Computed values

crystal  case  functional  remark  core-level Al 2p3/2 binding-energy shift (relative to the substrate's own line) [eV]
clean amorphous Al2O3 surface  surface Al atom (bonded to 3 O, and to O of the adsorbate; 0.1 Å below the adsorbate-free surface's top heavy atom) beside intact adsorbed acetylacetone (enol), surface coverage 0.90 nm⁻²  PBEsol ΔSCF on r2SCAN+rVV10 geometries  one small patch, and a learned potential made the glass; at best metastable, as a reacted form is lower  -0.37